LaMnF6 (P21/c) by r2SCAN+U -> volume per atom 13.8 Å³ per atom